First-principles data

K₂CdSiS₄ (space group #121); HSE; energy of formation: -1.1 eV/atom
NbSe₂ (space group #166); HSE06+D3(BJ); density of states within about 0.4 eV of the Fermi level: 0.428 states/eV per atom; highest zone-centre vibration of the computed cell: 339.5 cm⁻¹